DFT results

crystal & symmetry & theory & ρλ along the worst axis [×10⁻¹⁶ Ω m²] \\
\hline
PtCuSe3 & C2/m & r²SCAN & 75.6 \\
Ga3La & C2/m & r²SCAN & 66.5 \\